With DFT-HSE06, we obtain for a V(Ca) center in ilmenite-type calcium stannate a (2+/+) CTL above the VBM of 0.75 eV and a (2+/+) CTL below the CBM of 4.05 eV.
Calculations on S on N's site in Sr2VN3 in C2/c (site 8f at 0.22 0.34 0.37) with r2SCAN with HSE06 band edges (remark: further charges may be stable) yield an emission FWHM at 300 K for hole capture in charge state 0 of 0.46 eV.
Calculations on a V(F) center in Sn(PF6)F in P1 (Wyckoff position 1a (0.54, 0.92, 0.87)) with r2SCAN+rVV10 with HSE06 band edges (remark: further charges may be stable) yield a (+/-) CTL above the VBM of 4.05 eV and a (+/-) CTL below the CBM of 2.19 eV.
Calculations on a V(Te)^0 center in Ag2BeSiTe4 in I-4 (tellurium-rich environment) with r2SCAN+rVV10 yield a formation enthalpy of 2.13 eV.
Calculations on a (150)-oriented surface of TlFe2S2 in Cmcm (S termination above TlFe2) with DFT-r2SCAN yield a tensile surface stress τ averaged over in-plane directions of 0.1 N/m.
Calculations on a F(O) center in calcium peroxide in C2/c with DD-RSH-CAM yield a (+/0) CTL above the VBM of 2.10 eV, a donor ionization energy (+/0) of 5.47 eV, an acceptor ionization energy (0/-) of 3.28 eV and a (0/-) CTL below the CBM of 4.29 eV.
With r2SCAN+rVV10, we obtain for TaNbCSe2 in P3m1 an E_exfol of 25.5 meV/Å², an energy per atom required to isolate a layer from the bulk of 49 meV/atom, a monolayer density of states at the Fermi level of 0.17 per eV per atom, an electrostatic potential step across the monolayer of 0.17 eV and a single-layer thickness (outermost atoms, center to center) of 5.87 angstrom.
With r2SCAN+rVV10, we obtain for the (110) surface of Ag2CdGeTeSe3 in Cm (ending in half a plane of Se over Cd, from the bulk band edges) an electron affinity (EA) of 5.17 eV.
Calculations on the F(O)-V(Zr) associate in HZO in Pc (alloy in an ordered configuration) with DFT-HSE06 (remark: the host may rearrange around F_O–v_Zr(0); F_O–v_Zr can rearrange into a lower defect) yield an acceptor ionization energy (0/-) of 1.69 eV and a (0/-) CTL below the CBM of 3.89 eV.
With r2SCAN with HSE06 band edges, we obtain for an Al(Zn) center in ZnGa2GeN4 in I-42m a (+/0) CTL above the VBM of 2.96 eV and a donor ionization energy (+/0) of 0.03 eV.
With DFT-HSE06, we obtain for a (101)-oriented surface of C5H6N3NaO7 in P21/m (Na termination above H2N, from the bulk band edges) an electron affinity (EA) of 3.85 eV.
With DFT-r2SCAN, we obtain for the Cl(O)-Y(Zr) associate in monoclinic zirconia in P21/c (remark: the host may rearrange around Cl_O–Y_Zr(+2)) a metastable (3+/2+) CTL above the VBM of -0.37 eV and a metastable (2+/+) CTL above the VBM of 0.04 eV.
Calculations on the (10-10) surface of Ca3Al3SbSi2O14 in P321 (ending in O over Ca) with DFT-r2SCAN yield a calculated surface band gap of 3.60 eV.
Calculations on a V(Sr)^0 center in Sr5Mn5O13 in P4/m (1a position, fractional coordinates 0, 0, 0, strontium-rich environment) with r2SCAN+U yield a ΔM_net of 0.0 Bohr magnetons.
With r2SCAN+U, we obtain for a (10-10)-oriented surface of SrZnNiF6 in P-31c (Zn (out of ZnNi) termination above half a plane of F, half a plane of F, Ni (out of ZnNi) and Sr2F4, from the bulk band edges) an ionisation energy of 7.47 eV.
With r2SCAN with HSE06 band edges, we obtain for Zn7P10 in Fdd2 a p-type pinning energy E_pin(p) − E_VBM of 0.48 eV and an n-type Fermi-level limit below the conduction band edge of 0.33 eV.
Calculations on a Mn(Cu) center in 3R-copper aluminum oxide with r2SCAN with HSE06 band edges yield a no. of unpaired e⁻ (charge +1) of 5, a no. of unpaired e⁻ (charge 0) of 4 and a no. of unpaired e⁻ (charge -1) of 3.
Calculations on the (010) surface of LaCuTeS in P21/c (ending in La over Te) with DFT-r2SCAN yield a tensile surface stress τ averaged over in-plane directions of -0.6 N/m.
With r2SCAN+rVV10, we obtain for a (10-1)-oriented surface of Zn(TFSI)2 in P21/c (F (out of OF) termination above F (out of NF), C, F, O, SF, O, N (out of NF), CF, O (out of OF), F, O, S, Zn, S, O, F, OF, CF, NF, C, O, F, SF, O, O, SF, F, O, C, NF, CF, OF and F) an outward shift δz of outer F atoms with respect to mid-slab of -0.06 angstrom.
With DFT-r2SCAN, we obtain for the (201) surface of Ca2HfS4 in Cmmm (ending in S over Ca2HfS2, from the bulk band edges) an ionisation energy of 5.47 eV.
Calculations on the Zn(Sn)-H(i) associate in rutile tin dioxide in P42/mnm with DFT-HSE06 yield a binding energy of the complex for EF at midgap (energy cost of separating the pair) of 1.36 eV, a binding energy of the complex for EF at the CBM (energy cost of separating the pair) of 1.36 eV and a binding energy of the complex for neutral pair from neutral constituents (energy cost of separating the pair) of 2.98 eV.
With r2SCAN+rVV10 with HSE06 band edges, we obtain for a Ni(Cd) center in HgCd2S3 in Cc (Wyckoff position 4a (0.5, 0.08, 0.5)) a no. of unpaired e⁻ (charge +1) of 3 and a no. of unpaired e⁻ (charge 0) of 2.
Calculations on a (101)-oriented surface of CuBe2GaSe4 in I-42m (half a plane of Cu termination above Se, from the bulk band edges) with DFT-r2SCAN yield an electron affinity (EA) of 3.31 eV.
With r2SCAN+rVV10, we obtain for a (010)-oriented surface of C4H3KN2O4 in C2/c (O termination above H, from the bulk band edges) an ionisation energy of 5.99 eV.